DFT results

YLuSe2F2 (R-3m), -1.6% biaxial strain in the (0001) plane by DFT (PBE) => strain perpendicular to the (0001) plane 0.740 %
α-nickel monosulfide, +1.2% isotropic strain within the (0001) plane by DFT (PBE) => strain perpendicular to the (0001) plane -1.052 %